Calculated properties

Crystal  Case  Functional  Remark  Recoil energy threshold [eV]  Ratio of threshold recoil energy to frozen-atom removal energy
hydroxylated monoclinic HfO2(-111), with 2.3 terminal OH and 2.3 bridging OH per nm²  recoil ejection of OH from the surface, COM kick to OH along the outward normal, 1 O-Hf bond to slab, group's O at depth 0.57 Å from topmost atom, A_cell = 1.31 nm², T = 0 K  r2SCAN molecular dynamics  not checked against measurements; the fragment may still share charge with the slab where its flight was stopped; the threshold for a recoil of one of its atoms alone could be quite different  6.44  1.08
Si0.5Ge0.5(100)-(2×1), with one H on each dimer atom, then modified (added HCl: 0.8 per nm²)  recoil ejection of SiH2 from the surface, kick along the outward normal to the group SiH2 as a whole, which has 2 Si-Si bonds to the surface and whose Si lies 1.84 Å below the highest atom, 1.22 nm² cell at 0 K  r2SCAN molecular dynamics  not checked against measurements; the threshold for a recoil of one of its atoms alone could be quite different  6.04  1.18
Si(111) with an on-top H monolayer (one per top Si) plus an additional 1.7 HCl per nm²  recoil ejection of Cl from the surface, chlorine at a depth of 0.26 Å from the slab's highest atom, attached through 1 Cl–Si bond, recoiling perpendicularly outward, 0 K, 1.15 nm² cell  r2SCAN molecular dynamics  this method missed its lab check on differences between elements' cohesive energies  4.79  1.15
α-cristobalite SiO2(101) surface with 4.9 F atoms per nm²  recoil ejection of F from the surface, kick 25° from the outward normal at a random open azimuth to the F atom, which has 1 F-Si bond to the surface and is outermost, 1.63 nm² cell at 0 K  r2SCAN molecular dynamics  not checked against measurements  8.07  1.14